formula  symmetry  case  functional  work function [eV]
orthorhombic IrTaSi(001) surface  Pnma  10.9 Å thick  r²SCAN+D3(BJ)  4.55
tetragonal FeIn2Se4 (iron diindium tetraselenide)  I-42m  (101) slab, 10.3 Å thick  DFT-PBEsol  4.84
monoclinic GaPd2Ca2(010) surface  C2/c  11.3 Å thick  DFT-r2SCAN  3.25
cubic Ag2YLa(110) surface  Fm-3m  5.2 Å thick  SOGGA  2.91